First-principles data

## interstitial O near the interface of Hf0.5Zr0.5O2/SiO2 on Si(001), 0.1 Å into the amorphous Hf0.5Zr0.5O2 from interface 2, the first interface of SiO2 with Hf0.5Zr0.5O2, bonded to 1 Si + 2 Zr at charge 0, bonded to 1 Si + 2 Zr at charge -2, Fermi level at the VBM of Si, against O2 molecules
DFT-HSE06 results
remark: one site in one model; the defect moves or rebonds away from this site; not checked against measurements
formation energy (charge 0): 1.14 eV

## CHCCCHO adsorbed on Ir(100)
optB88-vdW//rev-vdW-DF2 results
remark: the same calculation in rev-vdW-DF2 missed its lab check
formation energy (against CH4(g), H2O(g) and H2(g)): 4.51 eV

## amorphous indium gallium zinc oxide (In:Ga:Zn = 4:1:1 in atomic ratio) with interstitial oxygen, at a site where it rests at charge 0 as a peroxide ion, with O bonded to Ga at 2.00 Å, In at 2.26 Å, Zn at 2.30 Å, and O bonded to Zn at 1.99 Å, Ga at 2.03 Å, In at 2.28 Å, Fermi level at the conduction band minimum, against ½O2
DD-PBE0 results
remark: a learned potential made the glass; not checked against measurements, and a related check on crystals missed; a single hole may be bound too weakly; one site in one model; includes a lasting rearrangement of the glass
formation energy (charge -1): -0.27 eV

## C_i near the SiO₂/4H-SiC(11̄00) interface, 2.4 Å into the 4H-SiC from interface 1, bonded to 1 C + 2 Si at charge +2, bonded to 1 C + 3 Si at charge -2, Fermi level at the VBM of 4H-SiC, against graphite
DFT-HSE06 results
remark: one site in one model; its depth differs with its charge; not checked against measurements
formation energy (charge +2): 3.69 eV
formation energy (charge +1): 4.50 eV
formation energy (charge -1): 8.38 eV
formation energy (charge -2): 11.27 eV

## interstitial Cl in amorphous In-Ga-Zn oxide (In:Ga:Zn = 1:3:6), at a site where it rests at charge -1 as a chloride ion, with Cl bonded to In at 2.55 Å, Zn at 2.58 Å, Zn at 2.64 Å, Fermi level at the conduction band minimum, against ½Cl2
DD-PBE0 results
remark: a learned potential made the glass; not checked against measurements; one site in one model
formation energy (charge -1): -1.97 eV

## SiHCl2 adsorbed on Si-terminated CoSi2(111) precovered with 3.6 CO per nm², 1.12 nm² cell
optB88-vdW//rev-vdW-DF2 results
remark: the same calculation in rev-vdW-DF2 missed its lab check on clean surfaces
formation energy (against HCl(g), SiH4(g) and H2(g)): -2.36 eV
change in adsorption energy from the clean surface (positive if weaker): 0.30 eV

## interstitial Ga near the interface of amorphous SiO2 on amorphous InGaZnO4 (model 2), 2.3 Å into the amorphous SiO2 from interface 2, bonded to 4 O at charge +3, bonded to 1 O at charge +1, Fermi level at the VBM of amorphous InGaZnO4, against α-Ga
DFT-HSE06 results
remark: one site in one model; not converged with the cell's size; its depth differs with its charge; a hybrid's energy for a metal is a doubtful reference; not checked against measurements
formation energy (charge +3): -6.79 eV

## CH₃C(C)CH₃ adsorbed on the Al/Ru termination of RuAl(110)
r2SCAN+rVV10//rev-vdW-DF2 results
remark: the same calculation in rev-vdW-DF2 missed its lab check; the slab's lower magnetic state isn't used
formation energy (against CH4(g) and H2(g)): 2.97 eV

## Me-amd adsorbed on Si-terminated NiSi2(111) precovered with 15.6 Ni per nm², 1.15 nm² cell, Me-amd: N,N'-dimethylacetamidinate
optB88-vdW//rev-vdW-DF2 results
remark: the same calculation in rev-vdW-DF2 missed its lab check on clean surfaces
formation energy (against CH4(g), NH3(g) and H2(g)): 2.86 eV
change in adsorption energy from the clean surface (positive if weaker): -0.03 eV

## an O vacancy near the interface of amorphous La2O3 on amorphous SiO2, 1.6 Å into the amorphous SiO2 from interface 1, at a site bonded to 2 Si, Fermi level at the VBM of amorphous La2O3, against O2 molecules
DFT-r2SCAN results
remark: one site in one model; the defect moves or rebonds away from this site; not converged with the cell's size; not checked against measurements
formation energy (charge +2): 1.89 eV

## an O vacancy near the interface of amorphous La2O3 on amorphous HfO2, 5.4 Å into the amorphous HfO2 from interface 1, at a site bonded to 3 Hf, Fermi level at the VBM of amorphous La2O3, against O2 molecules
HISS results
remark: one site in one model; not checked against measurements
formation energy (charge 0): 6.34 eV
formation energy (charge -2): 15.62 eV

## C₂H₅ adsorbed on Rh(111) precovered with 2.5 Me-amd per nm², 1.57 nm² cell, Me-amd: N,N'-dimethylacetamidinate
rev-vdW-DF2 results
remark: this method missed its lab check on clean surfaces
formation energy (against CH4(g) and H2(g)): 0.99 eV